Crystal; Symmetry; System; Method; Remark; Result
baddeleyite-type HfO2; -; oxygen vacancy paired with a barium-on-hafnium substitution, at the O site with 3 Hf neighbors (average distance 2.08 Å), spin moment 0 μB in the +2 charge state and 1 μB in the +1 charge state; HISS; "one charge is never the lowest (negative U); from an extrapolated curve; such values missed their lab check"; relaxation energy (charge +2, from the geometry of charge +1) 3.28 eV
B4 ZnO; -; oxygen vacancy paired with a sulfur-on-oxygen substitution, M_tot = 0 μ_B at q = +2, M_tot = 1 μ_B at q = +1, metastable state at q = +1; DFT-HSE06; "one charge is never the lowest (negative U); from an extrapolated curve; such values missed their lab check"; "relaxation energy (charge +1, from the geometry of charge +2) 1.12 eV; Huang Rhys factor (charge +1, from the geometry of charge +2) 63"
alpha-quartz SiO2; -; germanium-on-silicon substitution paired with a carbon-on-silicon substitution, μ_tot(q = 0) = 0 μB, μ_tot(q = -1) = 1 μB; HISS; "one charge is never the lowest (negative U); such values missed their lab check"; relaxation energy (charge 0, from the geometry of charge -1) 2.87 eV
β-Ga2O3; C2/m; Na on Ga's site, on the Ga site with 6 O neighbours at a mean 2.00 Å, net spin 1 μB at charge -1 and 0 μB at charge -2; DD-r²SCAN; such values missed their lab check; "relaxation energy (charge -1, from the geometry of charge -2) 1.27 eV; Huang Rhys factor (charge -1, from the geometry of charge -2) 34; effective phonon energy (charge -1, along the -1/-2 configuration coordinate) 32 meV; relaxation energy (charge -2, from the geometry of charge -1) 1.42 eV; Huang Rhys factor (charge -2, from the geometry of charge -1) 34; effective phonon energy (charge -2, along the -1/-2 configuration coordinate) 37 meV"
rhombohedral perovskite LaAlO3; -; lanthanum vacancy, μ_tot(q = +1) = 4 μB, μ_tot(q = 0) = 3 μB; DD-r²SCAN; "the spin is unsure; from an extrapolated curve; such values missed their lab check"; "relaxation energy (charge +1, from the geometry of charge 0) 1.11 eV; Huang Rhys factor (charge +1, from the geometry of charge 0) 33"
diamond (C); -; aluminum–vacancy pair, μ_tot(q = -1) = 2 μB, μ_tot(q = -2) = 1 μB; DFT-HSE06; such values missed their lab check; "relaxation energy (charge -1, from the geometry of charge -2) 0.06 eV; Huang Rhys factor (charge -1, from the geometry of charge -2) 0.64; effective phonon energy (charge -1, along the -1/-2 configuration coordinate) 95 meV; relaxation energy (charge -2, from the geometry of charge -1) 0.06 eV; Huang Rhys factor (charge -2, from the geometry of charge -1) 0.64; effective phonon energy (charge -2, along the -1/-2 configuration coordinate) 96 meV"
antiferrodistortive SrTiO3; -; platinum-on-titanium substitution, μ_tot(q = 0) = 0 μB, μ_tot(q = -1) = 1 μB; HISS; "depends on the cell's size; may include a distortion of the host itself; from an extrapolated curve; such values missed their lab check"; "relaxation energy (charge -1, from the geometry of charge 0) 1.49 eV; Huang Rhys factor (charge -1, from the geometry of charge 0) 42"
zinc blende Si0.5Ge0.5; F-43m; hydrogen interstitial paired with a carbon-on-silicon substitution, ordered alloy, total magnetic moment 1 μB for q = 0 and 0 μB for q = -1, metastable configuration for q = -1; HISS; "the same atoms are lower as another defect; such values missed their lab check"; "relaxation energy (charge 0, from the geometry of charge -1) 0.23 eV; Huang Rhys factor (charge 0, from the geometry of charge -1) 14; effective phonon energy (charge 0, along the 0/-1 configuration coordinate) 16 meV; relaxation energy (charge -1, from the geometry of charge 0) 0.16 eV; Huang Rhys factor (charge -1, from the geometry of charge 0) 11; effective phonon energy (charge -1, along the 0/-1 configuration coordinate) 15 meV"
zinc blende ZnS; F-43m; silver-on-zinc substitution, μ_tot(q = 0) = 1 μB, μ_tot(q = -1) = 0 μB; DFT-r2SCAN; such values missed their lab check; "relaxation energy (charge 0, from the geometry of charge -1) 0.15 eV; Huang Rhys factor (charge 0, from the geometry of charge -1) 6.4; effective phonon energy (charge 0, along the 0/-1 configuration coordinate) 15 meV; relaxation energy (charge -1, from the geometry of charge 0) 0.18 eV; Huang Rhys factor (charge -1, from the geometry of charge 0) 7.3; effective phonon energy (charge -1, along the 0/-1 configuration coordinate) 17 meV"
bixbyite Sc2O3; -; zirconium-on-scandium substitution, at the Sc site with 6 O neighbors (average distance 2.12 Å), spin moment 0 μB in the +1 charge state and 1 μB in the 0 charge state; DFT-r2SCAN; "one charge is never the lowest (negative U); such values missed their lab check"; "relaxation energy (charge +1, from the geometry of charge 0) 1.21 eV; Huang Rhys factor (charge +1, from the geometry of charge 0) 27; effective phonon energy (charge +1, along the +1/0 configuration coordinate) 40 meV; effective phonon energy (charge 0, along the +1/0 configuration coordinate) 36 meV; emission width at 0 K (hole capture at charge 0) 0.60 eV"
wurtzite GaN; -; gallium vacancy paired with a germanium-on-gallium substitution, μ_tot(q = 0) = 2 μB, μ_tot(q = -1) = 1 μB; DFT-HSE06; such values missed their lab check; "relaxation energy (charge 0, from the geometry of charge -1) 0.51 eV; Huang Rhys factor (charge 0, from the geometry of charge -1) 12; effective phonon energy (charge 0, along the 0/-1 configuration coordinate) 36 meV; relaxation energy (charge -1, from the geometry of charge 0) 0.60 eV; Huang Rhys factor (charge -1, from the geometry of charge 0) 13; effective phonon energy (charge -1, along the 0/-1 configuration coordinate) 39 meV"
sinoite (Si2N2O); -; antimony-on-silicon substitution, μ_tot(q = +1) = 0 μB, μ_tot(q = 0) = 1 μB; DFT-r2SCAN; such values missed their lab check; "relaxation energy (charge +1, from the geometry of charge 0) 1.63 eV; Huang Rhys factor (charge +1, from the geometry of charge 0) 55; effective phonon energy (charge +1, along the +1/0 configuration coordinate) 26 meV; relaxation energy (charge 0, from the geometry of charge +1) 1.64 eV; Huang Rhys factor (charge 0, from the geometry of charge +1) 47; effective phonon energy (charge 0, along the +1/0 configuration coordinate) 31 meV"
cubic Y2O3; Ia-3; vacancy of Y, on the Y site with 6 O neighbours at a mean 2.28 Å, net spin 0 μB at charge -1 and 1 μB at charge -2, in a metastable form at charge -1; HISS; "one charge is never the lowest (negative U); a lower electronic state was found; one charge would lose its carrier to a band; such values missed their lab check"; "relaxation energy (charge -1, from the geometry of charge -2) 0.58 eV; Huang Rhys factor (charge -1, from the geometry of charge -2) 18; effective phonon energy (charge -1, along the -1/-2 configuration coordinate) 21 meV; relaxation energy (charge -2, from the geometry of charge -1) 1.27 eV; Huang Rhys factor (charge -2, from the geometry of charge -1) 32; effective phonon energy (charge -2, along the -1/-2 configuration coordinate) 34 meV"
zinc-blende CdTe; F-43m; Re on Cd's site, net spin 1 μB at charge +2 and 0 μB at charge +1; DFT-r2SCAN; such values missed their lab check; "relaxation energy (charge +2, from the geometry of charge +1) 0.14 eV; Huang Rhys factor (charge +2, from the geometry of charge +1) 11; effective phonon energy (charge +2, along the +2/+1 configuration coordinate) 10 meV; relaxation energy (charge +1, from the geometry of charge +2) 0.15 eV; Huang Rhys factor (charge +1, from the geometry of charge +2) 11; effective phonon energy (charge +1, along the +2/+1 configuration coordinate) 12 meV"
α-Al2O3; R-3c; molybdenum-on-aluminum substitution, μ_tot(q = +3) = 0 μB, μ_tot(q = +2) = 1 μB; HISS; such values missed their lab check; "relaxation energy (charge +3, from the geometry of charge +2) 1.29 eV; Huang Rhys factor (charge +3, from the geometry of charge +2) 16; effective phonon energy (charge +3, along the +3/+2 configuration coordinate) 70 meV; relaxation energy (charge +2, from the geometry of charge +3) 1.34 eV; Huang Rhys factor (charge +2, from the geometry of charge +3) 17; effective phonon energy (charge +2, along the +3/+2 configuration coordinate) 70 meV"
diamond cubic Si; -; nitrogen interstitial; DD-RSH-CAM; "a lower state may be missing; unreliable, as a larger cell changes the relaxation energy greatly; this method missed its lab check on levels"; relaxation energy (electron capture at charge +1) 0.29 eV
ordered Hf0.5Zr0.5O2; Pc; carbon-on-oxygen substitution, at an O site coordinated by 2 Hf and 2 Zr (mean distance 2.19 Å), magnetic moment 0 μB in charge state +4 and 1 μB in charge state +3, metastable configuration in charge state +4; HISS; "it has rearranged away from the named sites; such values missed their lab check"; "relaxation energy (charge +4, from the geometry of charge +3) 1.60 eV; Huang Rhys factor (charge +4, from the geometry of charge +3) 45; effective phonon energy (charge +4, along the +4/+3 configuration coordinate) 32 meV; relaxation energy (charge +3, from the geometry of charge +4) 1.66 eV; Huang Rhys factor (charge +3, from the geometry of charge +4) 40; effective phonon energy (charge +3, along the +4/+3 configuration coordinate) 38 meV"
zinc-blende GaAs; F-43m; Ga on As's site next to a vacancy of As, net spin 0 μB at charge +1 and 1 μB at charge 0, in a metastable form at charge 0; DD-r²SCAN; such values missed their lab check; "relaxation energy (charge +1, from the geometry of charge 0) 0.29 eV; Huang Rhys factor (charge +1, from the geometry of charge 0) 29; effective phonon energy (charge +1, along the +1/0 configuration coordinate) 10 meV; relaxation energy (charge 0, from the geometry of charge +1) 0.74 eV; Huang Rhys factor (charge 0, from the geometry of charge +1) 44; effective phonon energy (charge 0, along the +1/0 configuration coordinate) 17 meV"
rutile SnO2; P42/mnm; Ca on Sn's site, net spin 2 μB at charge +2 and 3 μB at charge +1, in a metastable form at charge +2; DFT-HSE06; "may be a broken-symmetry spin state; the spin is unsure; one charge would lose its carrier to a band; from an extrapolated curve; such values missed their lab check"; "relaxation energy (charge +2, from the geometry of charge +1) 1.05 eV; Huang Rhys factor (charge +2, from the geometry of charge +1) 33"
baddeleyite (ZrO2); -; beryllium-on-zirconium substitution, μ_tot(q = -1) = 1 μB, μ_tot(q = -2) = 0 μB; DD-r²SCAN; "it has rearranged away from the named sites; one charge is never the lowest (negative U); from an extrapolated curve; such values missed their lab check"; "relaxation energy (charge -1, from the geometry of charge -2) 1.23 eV; Huang Rhys factor (charge -1, from the geometry of charge -2) 29"
beta-Si3N4; -; carbon-on-silicon substitution paired with a carbon-on-silicon substitution, M_tot = 1 μ_B at q = -1, M_tot = 0 μ_B at q = -2, metastable state at q = -2; HISS; "one charge is never the lowest (negative U); such values missed their lab check"; "relaxation energy (charge -1, from the geometry of charge -2) 1.20 eV; Huang Rhys factor (charge -1, from the geometry of charge -2) 19; effective phonon energy (charge -1, along the -1/-2 configuration coordinate) 57 meV; relaxation energy (charge -2, from the geometry of charge -1) 0.82 eV; Huang Rhys factor (charge -2, from the geometry of charge -1) 12; effective phonon energy (charge -2, along the -1/-2 configuration coordinate) 57 meV"
rutile GeO2; -; nitrogen-on-oxygen substitution, M_tot = 1 μ_B at q = +2, M_tot = 0 μ_B at q = +1, metastable state at q = +2; DFT-r2SCAN; "one charge is never the lowest (negative U); one charge would lose its carrier to a band; from an extrapolated curve; such values missed their lab check"; "relaxation energy (charge +2, from the geometry of charge +1) 1.26 eV; Huang Rhys factor (charge +2, from the geometry of charge +1) 30"
2H-WSe2; -; titanium-on-tungsten substitution, μ_tot(q = -1) = 1 μB, μ_tot(q = -2) = 0 μB; HISS; "an unsure charge correction; such values missed their lab check"; "relaxation energy (charge -1, from the geometry of charge -2) 0.06 eV; Huang Rhys factor (charge -1, from the geometry of charge -2) 3.7; effective phonon energy (charge -1, along the -1/-2 configuration coordinate) 17 meV; relaxation energy (charge -2, from the geometry of charge -1) 0.08 eV; Huang Rhys factor (charge -2, from the geometry of charge -1) 4.4; effective phonon energy (charge -2, along the -1/-2 configuration coordinate) 18 meV"
4H-SiC; -; carbon vacancy paired with a sulfur-on-carbon substitution, both defect sites at hexagonal (h) C positions, net magnetization 1 μB in charge state +1 and 0 μB in charge state 0; DD-r²SCAN; such values missed their lab check; "relaxation energy (charge +1, from the geometry of charge 0) 0.54 eV; Huang Rhys factor (charge +1, from the geometry of charge 0) 13; effective phonon energy (charge +1, along the +1/0 configuration coordinate) 38 meV; relaxation energy (charge 0, from the geometry of charge +1) 0.59 eV; Huang Rhys factor (charge 0, from the geometry of charge +1) 12; effective phonon energy (charge 0, along the +1/0 configuration coordinate) 43 meV"